Simulation summary

a-InGaZnO₄, O atom (neighbours Ga at 1.89 Å (which has 4 O), In at 2.12 Å (6 O), Zn at 2.17 Å (4 O), In at 2.19 Å (5 O); 2.78 Å from the defect) at an O vacancy (charge 0; the missing O was bonded to 1 In, 1 Ga and 2 Zn; nearest metals In at 1.7 Å, Zn at 1.9 Å, Zn at 2.1 Å, Ga at 2.6 Å and In at 3.3 Å)
functional: HSE06 on r²SCAN geometries
remark: such values missed their lab check; a learned potential made the glass
quadrupole coupling C_Q of ¹⁷O: -2.87 MHz
field-gradient asymmetry η: 0.22